Compound  Symmetry  System  Theory  Result
tetragonal HfNb5B4  P4/m  -  HISS  volume 12.8 Å³ per atom
CaPtAl  Pbcm  neutral Pt-on-Al antisite, 24-atom cell  r2SCAN+SOC  density of states within about 0.4 eV of the Fermi level 0.415 states/eV per atom